Compound, Space group, Method, Energy of formation [eV/atom]
KTl3(CO3)4, R32, DFT-r2SCAN, -1.25
Pm3FeO6, Cmc21, r2SCAN+U, -3.29
RhZn3Ga, P213, DFT-r2SCAN, -0.32
La2PdPt4Ge3, P-4m2, DFT-r2SCAN, -0.95
CaPtSi, Pnma, DFT-r2SCAN, -1.01
LaO, Fddd, r2SCAN+rVV10, -3.06
ScV(PO4)2, C2/m, r2SCAN+U, -2.89
Cs2PuCl4F2, C2/m, r2SCAN+U, -2.69
CaMnIn5, P4/mmm, DFT-r2SCAN, -0.26
CaAgZn, Imm2, DFT-r2SCAN, -0.30
HfZr2Ga2, P4/mbm, DFT-r2SCAN, -0.60
MgZnGa4, Pmmm, DFT-r2SCAN, 0.03